First-principles data

Compound & Space group & Case & Functional & Remark & Result \\
\hline
isolated neutral C–Y atom pair & - & lowest state identified, negative values mean the yttrium end is negative & scalar-relativistic r2SCAN & - & permanent dipole moment (PDM) at R = 0.9 Å 0.11 D; permanent dipole moment (PDM) at R = 1 Å 2.74 D; permanent dipole moment (PDM) at R = 1.1 Å 2.60 D; permanent dipole moment (PDM) at R = 1.2 Å 4.02 D; permanent dipole moment (PDM) at R = 1.3 Å 4.79 D; permanent dipole moment (PDM) at R = 1.4 Å 5.24 D \\
the reaction Mo(CH3NCH2)* → Mo* + CH3NCH2* on Mo/N-terminated β-Mo2N(001) & - & - & RPBE//rev-vdW-DF2 & the barrier may be too low, as DFT didn't follow the whole path & forward barrier E$_{a}$,fwd, referenced to the adsorbed reactant 0.67 eV \\
Ni(acac)2* → Ni(acac)* + acac* on Ni(111) & - & acac: acetylacetonate & optB88-vdW//rev-vdW-DF2 & the same calculation in rev-vdW-DF2 missed its lab check; close to its periodic image, so may depend on the cell's size; no saddle, and the path may rise further & peak energy of the proposed reaction pathway with respect to the adsorbed reactant 0.52 eV; barrier along the proposed path, relative to the gas-phase reactant -1.66 eV \\
CH3NH2 adsorbed on Al-terminated Al3Ta(110) & - & - & r2SCAN+rVV10//rev-vdW-DF2 & the same calculation in rev-vdW-DF2 missed its lab check on binding energies & Gibbs adsorption energy within the harmonic approximation at 200 °C and 10 Pa 0.06 eV; Gibbs adsorption energy within the harmonic approximation at 300 °C and 10 Pa 0.30 eV; Gibbs adsorption energy within the harmonic approximation at 400 °C and 10 Pa 0.54 eV \\
amorphous-phase HfSiO$_{4}$ & - & reaction Si-O + H2 → Si-H + H-O of one molecule with one Si-O bond, at one 1.6 Å bond picked for a low product, with the attacked Si bonded to 4 O, and the leaving O to 2 Si at an angle of 130° to the bond, with the molecule beside it, before it reacts & r2SCAN+rVV10 & a learned potential made the glass & distance between the attacked Si and the leaving O 1.60 angstrom; d(Si–H) between the attacked atom and the attacking atom from the molecule 3.72 angstrom; internuclear distance r between the attacking and transferred H atoms of the molecule 0.75 angstrom; distance between the leaving O and the transferred H 2.55 angstrom \\
LaPt2Ge2 & P4/nmm & r2SCAN structure & PBEsol & - & ρ₀λ product along a (constant mean free path approximation) 9.84 ×10⁻¹⁶ Ω m²; product of bulk resistivity and electron mean free path for current along c, with constant mean free path 44.7 ×10⁻¹⁶ Ω m²; resistivity-mean free path product ρλ in the constant-λ approximation (from the orientationally averaged conductivity) 13.3 ×10⁻¹⁶ Ω m² \\
cubic Au & Fm-3m & W solute–vacancy exchange jump into a neighboring Au site, jump vector (0, 0.5, 0.5) in fractional coordinates, jump length 2.92 Å & r2SCAN + a wind-force scattering model & this method missed its lab check; the functionals differ widely; not relaxed in its magnetic state; may depend on the cell's size & electromigration wind-force coefficient K, Z*$_{wind}$ × ρ, with j parallel to the jump vector (negative = force in the direction of electron flow) -522 μΩ cm \\
amorphous indium gallium zinc oxide with an atomic ratio of In:Ga:Zn = 10:1:1 & - & O atom (bonded to 3 In and 1 Ga at 2.00 to 2.39 Å), quenched structure 1, no defects & LAK on r2SCAN geometries & such values missed their lab check; a learned potential made the glass & NQCC C_Q for ¹⁷O -1.36 MHz \\
amorphous In-Ga-Zn oxide (In:Ga:Zn = 3:1:2) & - & In atom (bonded to 6 O at 2.12 to 2.38 Å), defect-free, quenched sample 2 & LAK on r2SCAN geometries & such values missed their lab check, which had only other elements; a learned potential made the glass & ¹¹⁵In quadrupolar coupling constant C_Q 204 MHz \\
C at the Σ9 symmetric tilt grain boundary with [1-10] tilt axis and (221) habit plane in fcc Ir & - & X_Ir substitutional at the GB, distance to GB plane 0.9 Å, one X atom per 0.89 nm² & r2SCAN & this method missed its lab check; the solute relaxes over 1 Å off that site & solute segregation energy, referenced to an interstitial site in bulk Ir (negative values favour segregation) -0.39 eV \\
freestanding (101)-oriented HfO$_{2}$ thin film 8 cation layers thick, cut from the ferroelectric orthorhombic Pca2_1 phase & - & bulk P along [001], NH$_{3}$ surface density of 1 per 36 Å² on each of the two faces & r2SCAN+rVV10 & not checked against measurements; it may have no barrier to the lower form; only metastable & mean Bader charge of the cations in cation layer 1 from the face the polarization points toward 2.60 e; mean Bader charge of the cations in cation layer 2 from the face the polarization points toward 2.65 e; mean Bader charge of the cations in cation layer 3 from the face the polarization points toward 2.66 e; mean Bader charge of the cations in cation layer 4 from the face the polarization points toward 2.66 e; mean Bader charge of the cations in cation layer 5 from the face the polarization points toward 2.66 e; mean Bader charge of the cations in cation layer 6 from the face the polarization points toward 2.67 e \\
h-BN-like ZnO with 8.33% Sr substitution on the cation sublattice, layers constrained to be planar & - & fully relaxed, single Zn$_{44}$Sr$_{4}$O$_{48}$ SQS & LDA & not checked against measurements & energy relative to the wurtzite phase 128.7 meV per formula unit \\
amorphous indium gallium oxide with an atomic In:Ga ratio of 3:1 & - & In atom (bonded to 5 O at 2.05 to 2.23 Å), quenched structure 1, no defects & HSE06 on r2SCAN geometries & such values missed their lab check, which had only other elements; a learned potential made the glass; the sign means little, as η is near 1 & ¹¹⁵In quadrupolar coupling constant C_Q -127 MHz \\
aqueous cleavage of the Si-Si bond of SiH3-SiH3 (a cluster model of silicon) by HF with acetic acid & - & direct reaction with 1 M pre-associated etchant without forming an adduct, 3 extra explicit solvent waters & ωB97M-V/SMD//B3LYP-D4 & this method missed its lab check & ΔE‡_elec(gas) contribution to ΔG‡ (25 °C) 95.8 kJ mol⁻¹; solvation contribution to the Gibbs free energy of activation (implicit solvent, 25 °C) -27.6 kJ mol⁻¹; ZPE part of the Gibbs barrier (25 °C) -5.4 kJ mol⁻¹; thermal enthalpy component of the free energy barrier at 25 °C 5.0 kJ mol⁻¹; entropic contribution (−TΔS‡) to the Gibbs free energy of activation at 25 °C 35.3 kJ mol⁻¹ \\
Ga$_{2}$O$_{3}$ with an amorphous structure & - & O atom (bonded to 3 Ga at 1.80 to 1.89 Å), quenched structure 2, no defects & HSE06 on r2SCAN geometries & such values missed their lab check; a learned potential made the glass & NQCC C_Q for ¹⁷O 4.49 MHz \\
GaMe adsorbed on bare Cu(111) & - & molecular adsorbate, areal density 1.14 nm⁻² & RPBE & the same calculation in r2SCAN+rVV10 missed its lab check & adsorption energy (negative if bound) -1.81 eV \\